DFT results

At the r2SCAN+rVV10 level, a surface Zr atom (bonded to 6 O, and to O of the adsorbate; 1.0 Å below the adsorbate-free surface's top heavy atom; one of 2 alike) beside intact adsorbed acetylacetone (enol) on pristine monoclinic ZrO$_{2}$(-111) (adsorbed at a surface density of 0.75 × 10¹⁴ per cm²) (remark: at best metastable, as a reacted form is lower) shows a shortest bond length Zr-O of 2.11 Å, a longest bond length Zr-O of 2.31 Å and a bond length Zr-O (to the adsorbate) of 2.07 Å.